Simulation summary

HSE06 predicts that CuGaTe4Zn2 (space group Pmn21) has a calculated minimum direct band gap of 1.75 eV.
HSE06 predicts that Lu2SrTe4 (space group C2/m) has a calculated minimum direct band gap of 1.82 eV.
r2SCAN predicts that high-temperature cubic rubidium perchlorate has a calculated minimum direct band gap of 6.14 eV.
HSE06 predicts that AuF7Mg (space group Imma) has a calculated minimum direct band gap of 3.62 eV.
r2SCAN+rVV10 predicts that titanous chloride (space group Immm) has a calculated minimum direct band gap of 1.02 eV.
r2SCAN+rVV10 predicts that AlKO6Pd2 (space group P-31m) has a calculated minimum direct band gap of 2.50 eV.
HSE06 predicts that Cl6K2NaSc (space group Fm-3m) has a calculated minimum direct band gap of 5.53 eV.
r2SCAN+rVV10 predicts that C3H4OSe (space group P-1) has a calculated minimum direct band gap of 2.33 eV.
HSE06 predicts that Ba3CaO8Si2 (space group P-3m1) has a calculated minimum direct band gap of 6.48 eV.
r2SCAN gives cubic trimagnesium diphosphide a calculated minimum direct band gap of 1.97 eV. Experiment gives it a band gap of 1.6 eV (approximate value).
HSE06 gives caesium hydride (space group I4/m) a calculated minimum direct band gap of 3.42 eV. Experiment gives CsH (Fm-3m) a band gap of 4.4 eV (at zero pressure).
r2SCAN+U gives BiFeO3 (space group P63/mmc) a calculated minimum direct band gap of 1.69 eV.
HSE06 predicts that ClO3SmTi (space group C2/m) (remark: 4f levels left out) has a calculated minimum direct band gap of 5.01 eV.
HSE06 predicts that Ca2Cl2S (space group P-3m1) has a calculated minimum direct band gap of 5.38 eV.
r2SCAN+rVV10 gives chromic anhydride (space group Ama2) a calculated minimum direct band gap of 2.31 eV. In experiments on CrO3 (Ama2), the optical gap is 2.0 eV (crystalline).
r2SCAN gives ZrPdSn (space group F-43m) a calculated minimum direct band gap of 1.26 eV.
r2SCAN0 gives LiBePO4 (space group R3) a calculated minimum direct band gap of 9.63 eV, a mass density of 2.76 g/cm^3 and an energy above the convex hull of competing phases of -34 meV atom⁻¹.
HSE06 gives magnesium tetraphosphide (space group P21/c) a calculated minimum direct band gap of 1.33 eV.
r2SCANh predicts that Ba2BiLaO6 (space group R-3) has a calculated minimum direct band gap of 3.78 eV, a mass density of 7.05 g/cm^3 and an energy above the convex hull of competing phases of -65 meV atom⁻¹. When Ba2BiLaO6 (monoclinic double perovskite, C2/m) is measured, the optical gap is 1.77 eV (powder, diffuse reflectance).
HSE06 gives potassium hexafluoroarsenate(V) (space group P-31c) a calculated minimum direct band gap of 8.49 eV, a mass density of 2.57 g/cm^3 and an energy above the convex hull of competing phases of -232 meV atom⁻¹.
HSE06 predicts that barylite-1O (BaBe2O7Si2) has a calculated minimum direct band gap of 7.98 eV.
HSE06 predicts that KAg2VS4 (space group Ama2) has a calculated minimum direct band gap of 1.96 eV.
HSE06 gives calcium fluorotitanate (space group R-3) a calculated minimum direct band gap of 7.12 eV.
r2SCAN gives KOsO3 (space group R-3) a calculated minimum direct band gap of 0.94 eV.